Calculated properties

Crystal & Symmetry & System & Theory & Remark & Result \\
\hline
VWSiGe$_3$ & Amm2 & - & PBEsol & - & polycrystalline P-wave velocity 6.282 km s⁻¹; aggregate shear-wave velocity V$_S$ 3.908 km s⁻¹; Debye temperature Θ$_D$ from the average sound velocity 529.4 K \\
BaSiCl$_6$ & Fm$\bar{3}$m & - & r2SCAN & - & ε(0) 7.1 \\
YSmO$_2$Br$_2$ & Imma & - & rVV10 & - & V/N 20.8 A^3/atom \\
TeSe2 & C2 & -0.8% uniaxial strain along [010] & optB86b-vdW & doubtful: it relaxed to a cell whose proportions differ from the given one's by over 8%; without LO-TO splitting & highest Γ-point phonon frequency 169 cm^-1 \\
ScLuB$_4$ & Pmmm & - & r2SCAN & doubtful & maximum zone-centre vibrational frequency of the computational cell 773.2 cm^-1 \\
LuSrBaAsO$_6$ & F$\bar{4}$3m & - & BLYP & doubtful & hole effective mass (harmonic mean over directions) 1.564 m_0 \\
ordered Hf$_{0.25}$Zr$_{0.75}$C & Pm$\bar{3}$m & with the lattice vectors of HfNb$_3$C$_4$ & PBEsol & - & room-temperature resistivity 9.5 uOhm cm \\
TaNbWRu & P4mm & - & HSE06 & - & frequency of the lowest Γ-point optical mode (negative values denote imaginary frequencies) 113.6 cm^-1 \\